DFT results

We ran r2SCAN meta-GGA on Hf replacing In in damiaoite (PtIn2) (substitution level 1/16) and found that its unit cell dimension a is 6.409 Å, its average nearest-neighbor distance at the 4-coordinate dopant site is 2.687 Å and its per-atom volume change ΔV/V_0 is 0.243 %. When W replacing Nb (site 1 of 2) in Nb4ZnAlC2 (space group P-6m2, no. 187) (substitution level 1/16) is calculated with r2SCAN meta-GGA, the unit cell dimension a is 3.125 Å, the lattice constant c is 13.71 Å, the average nearest-neighbor distance at the 3-coordinate dopant site is 2.136 Å and the per-atom volume change ΔV/V_0 is -0.665 %. We ran r2SCAN meta-GGA on Sc replacing Ta in TaSi3C4 (space group Amm2, no. 38) (substitution level 1/4) and found that its unit cell dimension a is 3.162 Å, its b-axis lattice constant is 6.414 Å, its lattice constant c is 9.019 Å, its average nearest-neighbor distance at the 4-coordinate dopant site is 2.126 Å and its per-atom volume change ΔV/V_0 is 0.526 %. We ran r2SCAN meta-GGA on ordered Hf0.5Ti0.5TaO4 (space group Cm, no. 8) and found that its unit cell dimension a is 10.69 Å, its b-axis lattice constant is 3.873 Å and its lattice constant c is 8.043 Å.